First-principles data

We ran r2SCAN meta-GGA on C2 Ge1 Sn1 Y6 (No. 225) and found that its volume per atom is 22.8 A^3/atom. We ran LC-ωPBE on CsRbK2Cd4As4 (C2/m) and found that its calculated E_g is 5.29 eV. We ran rVV10 on As2 C1 V2 (No. 12) and found that its volume per atom is 15.3 A^3/atom. We ran rev-vdW-DF2 on kotulskite (PdTe) (P63/mmc) (+1% biaxial strain in the (0001) plane, other dimensions held) and found that its lowest zone-center optical phonon frequency (negative if imaginary) is 78.09 cm-1.